Computed values

| Formula | Symmetry | System | Theory | Lowest zone-centre optic mode frequency (negative when imaginary) [1/cm] |
|---|---|---|---|---|
| B1 N1 | Fmm2 | ε_[100] = -1.2%, uniaxial | rev-vdW-DF2 | 742.6 |
| Hg2 Se3 Zn1 | C2 | - | SevenNet-0+D3(BJ) (machine-learned potential) | 30.02 |